Crystal & Space group & System & Method & Calculated VBM–CBM gap [eV] \\
\hline
monoclinic NaAlSe2 & C2, No. 5 & -2.4% uniaxial strain parallel to [010] & SCAN & 3.2 \\